First-principles data

formula  symmetry  system  functional  density of states within about 0.4 eV of the Fermi level [states/eV per atom]
Hf<sub>4</sub>NiSi  P4/mcc  neutral missing hafnium atom, simulation box of 24 atoms  DFT (LDA)  0.976
Ta5WCN5  Pm, no. 6  -  r2SCAN+SOC  0.145